Calculated properties

compound  space group  theory  result
YSbI6  P312  PBE+D3  volume 41 Å³/atom
GaTeCl  Pca21, No. 29  r2SCAN+D4 with independent particles and HSE06's gap  Abbe number 11.5